1. lithium thallium titanium chloride LiTl2TiCl6 (P-3m1, no. 164), (10-10) surface plane, slab thickness = 11.9 Å: hybrid DFT (HSE06) calculated E_g 2.68 eV
2. intermetallic SrMgPd2 (R-3m, no. 166): DFT-PBEsol volume per atom 22.6 Å3/atom
3. Li2RbAsCl6 (R-3, no. 148): DFT (r2SCAN) electron effective mass 1.28 m_e
4. TiPt5P (P4/mmm), neutral Ti-on-P antisite, 28-atom cell, from the pure elements: DFT-PBEsol energy of formation -0.23 eV